Computed values

crystal; space group; method; remark; SF, summed over both spins [Å⁻²]; average carrier speed at the Fermi level [×10⁵ m/s]; g(EF), electronic density of states per atom at the Fermi level [states/(eV atom)]
CaAg2; Imma; LAK; not checked against measurements; 20.2; 8.66; 0.347